| formula | system | method | remark | result |
|---|---|---|---|---|
| amorphous Hf2Si2O5N2 | reaction Hf-O + H2 → Hf-H + H-O of one molecule with one Hf-O bond, at one 2.33 Å bond picked as typical, with the attacked Hf bonded to 5 O and 2 N, and the leaving O to 1 Si and 2 Hf at angles of 87° and 108° to the bond, at the transition state | r²SCAN+rVV10 | a learned potential made the glass; the attacked bond doesn't fully break | imaginary-mode wavenumber with the rest of the host held rigid 581 1/cm; Hf···O separation of the attacked centre and the leaving atom 2.65 Å; Hf···H separation of the attacked centre and the guest molecule's attacking atom 2.00 Å; distance between the molecule's attacking and transferred hydrogen atoms 1.26 Å; distance between the leaving-group oxygen and the transferring hydrogen 1.08 Å |
| amorphous-phase SrTiO₃ | reaction Sr-O + NH3 → Sr-NH2 + H-O of one molecule with one Sr-O bond, at one 2.5 Å bond picked as typical, with the attacked Sr bonded to 8 O, and the leaving O to 1 Ti and 4 Sr at angles of 87°, 95°, 104° and 105° to the bond, at the transition state | r²SCAN+rVV10 | a learned potential made the glass; other bonds change too; the attacked bond doesn't fully break | imaginary-mode wavenumber with the rest of the host held rigid 833 1/cm; Sr···O separation of the attacked centre and the leaving atom 2.63 Å; r(Sr_attacked–N_molecule) 3.20 Å; distance between the N of the molecule and the transferred H 1.42 Å; distance between the leaving-group oxygen and the transferring hydrogen 1.17 Å |
| amorphous-phase ZrSiO₄ | reaction Si-O + H2 → Si-H + H-O of one molecule with one Si-O bond, at one 1.67 Å bond picked for a low product, with the attacked Si bonded to 4 O, and the leaving O to 1 Si and 2 Zr at angles of 98° and 105° to the bond, at the transition state | r²SCAN+rVV10 | a learned potential made the glass | imaginary-mode wavenumber with the rest of the host held rigid 517 1/cm; Si···O separation of the attacked centre and the leaving atom 2.37 Å; Si···H separation of the attacked centre and the guest molecule's attacking atom 1.76 Å; distance between the molecule's attacking and transferred hydrogen atoms 0.84 Å; distance between the leaving-group oxygen and the transferring hydrogen 1.56 Å |
| SiN:H (Si-rich, amorphous, H content 13 at.%, model Si₅₂N₅₆H₁₆) | reaction Si-H + HBr → Si-Br + H2 of one molecule with one Si-H bond, at one 1.5 Å bond picked for a low transition state and for a low product, with the attacked Si bonded to 1 H, 2 N and 1 Si, and the leaving H to 1 Si, at the transition state | r²SCAN+rVV10 | the glass is a bond-switching model | imaginary-mode wavenumber with the rest of the host held rigid 309 1/cm; Si···H separation of the attacked centre and the leaving atom 1.95 Å; r(Si_attacked–Br_molecule) 3.49 Å; distance between the Br of the molecule and the transferred H 2.11 Å; distance of the transferred hydrogen atom from the leaving hydrogen atom 0.80 Å |
| densified vitreous SiO₂ | reaction Si-O + HCl → Si-Cl + H-O of one molecule with one Si-O bond, at the TS for cleavage of one typical Si–O bond (length 1.63 Å, Si–O–Si angle 124°, Si center bound to 4 O, departing O to 2 Si) | r²SCAN+rVV10 | the glass is a bond-switching model; the attacked bond doesn't fully break | imaginary-mode wavenumber with the rest of the host held rigid 128 1/cm; Si···O separation of the attacked centre and the leaving atom 1.79 Å; r(Si_attacked–Cl_molecule) 2.63 Å; distance between the Cl of the molecule and the transferred H 1.66 Å; distance between the leaving-group oxygen and the transferring hydrogen 1.07 Å |
| amorphous Si₄₄O₆₆ cell representing SiOₓ at x = 1.5 | reaction Si-Si + HCl → Si-Cl + H-Si of one molecule with one Si-Si bond, at one 2.42 Å bond picked for a low product, with the attacked Si bonded to 2 O and 2 Si, and the leaving Si to 2 O and 2 Si at angles of 102°, 111° and 117° to the bond, at the transition state | r²SCAN+rVV10 | the glass is a bond-switching model; other bonds change too; the highest of 3 saddles | imaginary-mode wavenumber with the rest of the host held rigid 204 1/cm; distance d between the Si at the site of attack and the leaving Si 3.46 Å; r(Si_attacked–Cl_molecule) 2.08 Å; distance between the Cl of the molecule and the transferred H 3.66 Å; distance between the leaving-group silicon and the transferring hydrogen 1.84 Å |
| amorphous-phase Y₂Si₂O₇ | reaction Y-O + NH3 → Y-NH2 + H-O of one molecule with one Y-O bond, at one 2.39 Å bond picked for a low transition state, with the attacked Y bonded to 8 O, and the leaving O to 1 Si and 2 Y at angles of 92° and 112° to the bond, at the transition state | r²SCAN+rVV10 | a learned potential made the glass; other bonds change too | imaginary-mode wavenumber with the rest of the host held rigid 420 1/cm; Y···O separation of the attacked centre and the leaving atom 3.24 Å; r(Y_attacked–N_molecule) 2.36 Å; distance between the N of the molecule and the transferred H 1.38 Å; distance between the leaving-group oxygen and the transferring hydrogen 1.12 Å |
| amorphous-phase Si₂N₂O | reaction Si-O + H2S → Si-SH + H-O of one molecule with one Si-O bond, selected typical bond: 1.64 Å, target Si coordination: 1 O and 3 N, leaving O coordination: 2 Si, bond angle at that O: 133°, reported for the transition state | r²SCAN+rVV10 | a learned potential made the glass; the attacked bond doesn't fully break | imaginary-mode wavenumber with the rest of the host held rigid 246 1/cm; Si···O separation of the attacked centre and the leaving atom 1.84 Å; r(Si_attacked–S_molecule) 2.44 Å; distance between the S of the molecule and the transferred H 1.82 Å; distance between the leaving-group oxygen and the transferring hydrogen 1.04 Å |
| amorphous-phase HfSiO₄ | reaction Si-O + NH3 → Si-NH2 + H-O of one molecule with one Si-O bond, at the saddle point for breaking one 1.6 Å bond between the attacked Si (bonded to 4 O) and the leaving O (bonded to 2 Si, bond angle 130°), selected for its low transition state | r²SCAN+rVV10 | a learned potential made the glass; the attacked bond doesn't fully break | imaginary-mode wavenumber with the rest of the host held rigid 624 1/cm; Si···O separation of the attacked centre and the leaving atom 1.85 Å; r(Si_attacked–N_molecule) 1.80 Å; distance between the N of the molecule and the transferred H 1.42 Å; distance between the leaving-group oxygen and the transferring hydrogen 1.12 Å |
| amorphous-phase GeS₂ | reaction S-S + H2O → S-OH + H-S of one molecule with one S-S bond, at one 2.06 Å bond picked as typical, with the attacked S bonded to 1 S and 1 Ge, and the leaving S to 1 S and 1 Ge at an angle of 102° to the bond, at the transition state | r²SCAN+rVV10 | a learned potential made the glass; the highest of 2 saddles | imaginary-mode wavenumber with the rest of the host held rigid 255 1/cm; distance d between the S at the site of attack and the leaving S 2.35 Å; r(S_attacked–O_molecule) 1.73 Å; distance between the O of the molecule and the transferred H 2.62 Å; distance between the leaving-group sulfur and the transferring hydrogen 1.36 Å |